Calculated properties

## Al2 Pu1 in Cmmm, no. 65
r2SCAN results
enthalpy of formation: -0.43 eV/atom
measured: Al2 Pu1 (Fd-3m): formation enthalpy -141.9 kJ/mol

## chalcopyrite AuInTe2
r²SCAN+D3(BJ)-ATM results
enthalpy of formation: -0.27 eV/atom

## CuSiF6 in P-31c
r²SCAN+rVV10 results
enthalpy of formation: -2.79 eV/atom

## Ir2Co3Rh in Pmm2
MS1 results
remark: doubtful: it includes the strain energy of another functional's geometry
enthalpy of formation: -0.02 eV/atom

## Br2 Cl2 Na1 Tl1 in Cm, no. 8
r²SCAN+D3(BJ) results
enthalpy of formation: -1.26 eV/atom

## N3 Nb2 V1 in I4/mmm, no. 139
PBEsol results
enthalpy of formation: -1.18 eV/atom

## Ga1 In4 Sb5 in I-4, no. 82
WC results
remark: doubtful: it includes the strain energy of another functional's geometry
enthalpy of formation: -0.08 eV/atom

## Ag1 Ba4 O8 Zr1 in Cmmm, no. 65
SOGGA results
remark: doubtful: it includes the strain energy of another functional's geometry
enthalpy of formation: -2.38 eV/atom

## In3 La3 Si1 in Imm2, no. 44
mBEEF results
remark: doubtful: it includes the strain energy of another functional's geometry
enthalpy of formation: -0.60 eV/atom

## Bi1 La1 O1 Pt1 in P4/nmm, no. 129
r2SCAN results
enthalpy of formation: -1.83 eV/atom

## Bi1 La1 O2 Sm1 in P4/mmm, no. 123
PBEsol results
enthalpy of formation: -2.60 eV/atom

## Cd4 Gd1 La3 Pd8 in R-3m, no. 166
PET-OMat-S (machine-learned potential) results
enthalpy of formation: -0.68 eV/atom

## MgCd2Sn2Se5 in R3m, R3m order with 30% unlike pairs
PET-OMAD-S (machine-learned potential) results
enthalpy of formation: -0.60 eV/atom

## As1 Cu3 S3 Se1 in Amm2, no. 38
r²SCAN-L results
remark: doubtful: it includes the strain energy of another functional's geometry
enthalpy of formation: -0.24 eV/atom

## TaSn2 in P6422
PBEsol results
enthalpy of formation: 0.01 eV/atom

## Cd1 Pb6 Se8 Sn1 in P2/m, no. 10
PBEsol results
enthalpy of formation: -0.51 eV/atom